Calculations on the protolytic ligand substitution of Al(CH3)3(g) with (CH3)3CNH2(g) that produces Al((CH3)3CNH)(CH3)2(g) and releases CH4(g) with ωB97M-V//ωB97X-D3(BJ) (remark: this method missed its lab check on activation energies) yield an activation enthalpy ΔH‡ at 298 K for the singlet pathway from isolated reactants of 14.0 kJ mol⁻¹.
Calculations on the gas-phase reaction Si(CH3)3(OC(CH3)(CHC(CH3)(O))) → Si(CH2)(CH3)(OC(CH3)(CHC(CH3)(O))) + CH4 with PBE0-D3(BJ) (remark: the same calculation in ωB97M-V missed its lab check on main-group barriers) yield an activation enthalpy at 298 K (one step) of 295.0 kJ mol⁻¹ and an activation entropy of an individual reaction step at 298 K and 1 bar of -27 J/(mol K).
Calculations on the gas-phase reaction SeH(OMe) → Se + MeOH with PBE0-D3(BJ) (remark: not checked against measurements; the products need a change of spin) yield an enthalpy of activation at 298 K (one step) of 164.7 kJ mol⁻¹ and a one-step entropy change on activation at 298 K and 1 bar of -5 J/(mol K).
With ωB97M(2)//PBE0-D3(BJ), we obtain for the gas-phase reaction Pt(MeCp)Me3 + NH3 → PtMe3(NH2) + MeCpH (remark: not checked against measurements; the saddle lies below the separated products; the barrier from the reactants' complex may be much higher) a Δ‡H (one step, 298 K, from separated reactants) of 124.7 kJ mol⁻¹.
With PBE0-D3(BJ), we obtain for the gas-phase reaction SiHCl3 + HF → SiHFCl2 + HCl (remark: not checked against measurements; the barrier from the reactants' complex may be much higher) a Δ‡H (one step, 298 K, from separated reactants) of 102.6 kJ mol⁻¹ and an entropy of activation at 298 K and 1 bar (elementary step, from separated reactants) of -132 J/(mol K).
Calculations on the gas-phase reaction TiCp(OMe)3 + SiH4 → TiCpH(OMe)2 + SiH3(OMe) with ωB97M(2)//PBE0-D3(BJ) (remark: not checked against measurements) yield a Δ‡H (one step, 298 K, from separated reactants) of 43.9 kJ mol⁻¹.
Calculations on the bimolecular gas-phase abstraction step H + GaF3 → GaF2 + HF with CCSD(T)//ωB97X-D3(BJ) (remark: the same calculation in ωB97M-V missed its lab check on activation energies; its basis overbinds saddles with such heavy atoms, so the barrier is probably too low) yield a ΔH‡(298 K) relative to separated reactants on the doublet surface of 35.3 kJ mol⁻¹.
With r²SCAN-D4//ωB97X-D3(BJ), we obtain for the gas-phase oxidative addition Mo(CH2CHCH2)Cp(CO) + SiH2Cl2 → Mo(CH2CHCH2)(SiH2Cl)CpCl(CO) (remark: the same calculation in ωB97M-V missed its lab check on activation energies; part of the path wasn't followed, so the barrier may be higher) an activation enthalpy ΔH‡ at 298 K for the singlet pathway from isolated reactants of -23.9 kJ mol⁻¹.
Calculations on the gas-phase reaction Ir(C5Me5)(chd) + H2 → IrH(chd) + C5Me5H (chd: 1,3-cyclohexadiene) with ωB97M-V//PBE0-D3(BJ) (remark: not checked against measurements; the saddle lies below the separated products; oxidative addition wasn't searched) yield a Δ‡H (one step, 298 K, from separated reactants) of 158.5 kJ mol⁻¹, a Gibbs free energy of activation at 298 K and 1 bar (one step, relative to separated reactants) of 193 kJ mol⁻¹, a Gibbs free energy of activation at 500 K and 1 bar (one step, relative to separated reactants) of 218 kJ mol⁻¹ and a Gibbs free energy of activation at 700 K and 1 bar (one step, relative to separated reactants) of 243 kJ mol⁻¹.
Calculations on the gas-phase reaction SiMe3(NMe2) + H2O → SiMe2(NMe2)(OH) + CH4 with CCSD(T)//PBE0-D3(BJ) (remark: not checked against measurements; the barrier from the reactants' complex may be much higher) yield a Δ‡H (one step, 298 K, from separated reactants) of 188.8 kJ mol⁻¹.
With ωB97M-V//PBE0-D3(BJ), we obtain for the gas-phase reaction SiMe3(O2CH) → SiHMe3 + CO2 (remark: not checked against measurements) an enthalpy of activation at 298 K (one step) of 234.9 kJ mol⁻¹, a ΔG‡ (298 K, 1 bar), one step of 237 kJ mol⁻¹, a ΔG‡ (500 K, 1 bar), one step of 238 kJ mol⁻¹ and a ΔG‡ (700 K, 1 bar), one step of 240 kJ mol⁻¹.
With optB88-vdW//PBE0-D3(BJ), we obtain for the gas-phase reaction SiF2(CH3)2 → SiF2CH2 + CH4 (remark: the same calculation in ωB97M-V missed its lab check on main-group barriers) an activation enthalpy at 298 K (one step) of 361.4 kJ mol⁻¹.
Calculations on the gas-phase reaction InMe2(dmp) + HF → InMeF(dmp) + CH4 (dmp: 3-dimethylaminopropyl) with PBE0-D3(BJ) (remark: not checked against measurements; the barrier from the reactants' complex may be much higher) yield a Δ‡H (one step, 298 K, from separated reactants) of 9.5 kJ mol⁻¹ and an entropy of activation at 298 K and 1 bar (elementary step, from separated reactants) of -146 J/(mol K).
Calculations on the gas-phase reaction Ga(OEt)3 → Ga(OH)(OEt)2 + C2H4 with ωB97M(2)//PBE0-D3(BJ) (remark: not checked against measurements) yield an enthalpy of activation at 298 K (one step) of 257.5 kJ mol⁻¹.
Calculations on the gas-phase reaction HfI4 + Si(CH3)(OSiH3)3 → Hf(CH3)I3 + SiI(OSiH3)3 (second reactant: a molecular model of a methyl; surface modeled: a low-k organosilicate) with r²SCAN-D4//ωB97X-D3(BJ) (remark: not checked against measurements; another of the model's groups binds in the highest saddle, which may lie too low) yield an activation enthalpy ΔH‡ at 298 K for the singlet pathway from isolated reactants of 150.8 kJ mol⁻¹.
With ωB97M-V//ωB97X-D3(BJ), we obtain for the vapor-phase conversion of TaF5 and SiCl4 into TaClF4 and SiCl3F by exchange of ligands (remark: not checked against measurements) an activation enthalpy ΔH‡ at 298 K for the singlet pathway from isolated reactants of 48.5 kJ mol⁻¹.
With ωB97M-V//PBE0-D3(BJ), we obtain for the gas-phase reaction Si(tBu)(NMe2)3 → SiH(NMe2)3 + Me2C=CH2 (remark: not checked against measurements) an enthalpy of activation at 298 K (one step) of 359.0 kJ mol⁻¹, a ΔG‡ (298 K, 1 bar), one step of 363 kJ mol⁻¹, a ΔG‡ (500 K, 1 bar), one step of 367 kJ mol⁻¹ and a ΔG‡ (700 K, 1 bar), one step of 370 kJ mol⁻¹.
Calculations on the protolytic ligand substitution of MoCl5(g) with HN(CH3)2(g) that produces Mo(N(CH3)2)Cl4(g) and releases HCl(g) with r²SCAN-D4//ωB97X-D3(BJ) (remark: the same calculation in ωB97M-V missed its lab check on activation energies) yield a ΔH‡(298 K) relative to separated reactants on the doublet surface of 4.6 kJ mol⁻¹.
Calculations on the gas-phase reaction Mo((CH3)3CN)2Cl2 → Mo((CH3)3CN)(NH)Cl2 + CH3C(CH2)CH3 with RPBE//PBE0-D3(BJ) (remark: the same calculation in ωB97M-V missed its lab check on main-group barriers) yield an activation enthalpy at 298 K (one step) of 209.0 kJ mol⁻¹.
With RPBE//PBE0-D3(BJ), we obtain for the gas-phase reaction SiH3OCH(CH3)2 → CH3CHCH2 + SiH3OH (remark: the same calculation in ωB97M-V missed its lab check on main-group barriers) an activation enthalpy at 298 K (one step) of 207.8 kJ mol⁻¹.
Calculations on the gas-phase reaction Ti(OtBu)4 → Ti(OH)(OtBu)3 + Me2C=CH2 with ωB97M(2)//PBE0-D3(BJ) (remark: not checked against measurements) yield an enthalpy of activation at 298 K (one step) of 220.2 kJ mol⁻¹.
Calculations on the gas-phase reaction CoF2 + H2 → CoHF + HF with PBE0-D3(BJ) (remark: not checked against measurements; the saddle lies below the separated products; oxidative addition wasn't searched) yield a Δ‡H (one step, 298 K, from separated reactants) of 82.8 kJ mol⁻¹ and an entropy of activation at 298 K and 1 bar (elementary step, from separated reactants) of -88 J/(mol K).
Calculations on the gas-phase reaction Ir(EtCp)(chd) + H2 → IrH(chd) + EtCpH (chd: 1,3-cyclohexadiene) with CCSD(T)//PBE0-D3(BJ) (remark: not checked against measurements; the saddle lies below the separated products; oxidative addition wasn't searched) yield a Δ‡H (one step, 298 K, from separated reactants) of 159.1 kJ mol⁻¹.
With r²SCAN+rVV10//ωB97M-V, we obtain for the gas-phase reaction cyclo[C(CH3)(SiH3)CHCHCHCH] → cyclo[CH(CH3)CHCHCHCH] + SiH2 (remark: the same calculation in ωB97M-V missed its lab check on main-group barriers; the saddle lies below the separated products) an activation enthalpy at 298 K (one step) of 256.4 kJ mol⁻¹.
With ωB97M-V//PBE0-D3(BJ), we obtain for the gas-phase reaction Ga(OtBu) → Ga(OH) + Me2C=CH2 (remark: not checked against measurements) an enthalpy of activation at 298 K (one step) of 256.1 kJ mol⁻¹, a ΔG‡ (298 K, 1 bar), one step of 255 kJ mol⁻¹, a ΔG‡ (500 K, 1 bar), one step of 255 kJ mol⁻¹ and a ΔG‡ (700 K, 1 bar), one step of 254 kJ mol⁻¹.
With ωB97M-V//ωB97X-D3(BJ), we obtain for the gas-phase reaction BBr3 + HCOOH → BBr2OCHO + HBr (remark: this method missed its lab check on activation energies) an activation enthalpy ΔH‡ at 298 K for the singlet pathway from isolated reactants of -14.7 kJ mol⁻¹.
Calculations on the gas-phase reaction SiCl(CH3)3 + Si(NH2)3 → Si(CH3)3 + SiCl(NH2)3 (second reactant: a molecular model of a K centre, which is a threefold Si with an unpaired electron; surface modeled: silicon nitride) with r²SCAN-D4//ωB97X-D3(BJ) (remark: not checked against measurements) yield a ΔH‡(298 K) relative to separated reactants on the doublet surface of 44.2 kJ mol⁻¹.
Calculations on the gas-phase protolysis Ir(EtCp)(cod) + CH3OH → Ir(CH3O)(cod) + EtCpH (EtCpH: 1-ethylcyclopentadiene, cod: 1,5-cyclooctadiene) with PW6B95-D3(BJ)//ωB97X-D3(BJ) (remark: the same calculation in ωB97M-V missed its lab check on activation energies; the saddle lies below the separated products; part of the path wasn't followed, so the barrier may be higher) yield an activation enthalpy ΔH‡ at 298 K for the singlet pathway from isolated reactants of 110.0 kJ mol⁻¹.
With PBE0-D3(BJ), we obtain for the gas-phase reaction Se(NEtMe)2 + H2O → Se(NEtMe)(OH) + HNEtMe (remark: not checked against measurements; the barrier from the reactants' complex may be much higher) a Δ‡H (one step, 298 K, from separated reactants) of 111.2 kJ mol⁻¹ and an entropy of activation at 298 K and 1 bar (elementary step, from separated reactants) of -157 J/(mol K).
With ωB97M-V//PBE0-D3(BJ), we obtain for the gas-phase reaction Al(N(CH3)2)2(hfac) → AlH(N(CH3)2)(hfac) + CH3NCH2 (hfac: hexafluoroacetylacetonate) (remark: this method missed its lab check on main-group barriers) an activation enthalpy at 298 K (one step) of 218.6 kJ mol⁻¹.
With PBE0-D3(BJ)//ωB97X-D3(BJ), we obtain for the vapor-phase conversion of SiCl(CH3)3 and AlH3 into SiHCl(CH3)2 and AlH2(CH3) by exchange of ligands (remark: not checked against measurements) an activation enthalpy ΔH‡ at 298 K for the singlet pathway from isolated reactants of 78.9 kJ mol⁻¹.
With r²SCAN-D4//ωB97X-D3(BJ), we obtain for the homogeneous gas reaction SiCl4 + SiH2 → SiH2ClSiCl3 (bond insertion) (remark: the same calculation in ωB97M-V missed its lab check on activation energies) an activation enthalpy ΔH‡ at 298 K for the singlet pathway from isolated reactants of -24.1 kJ mol⁻¹.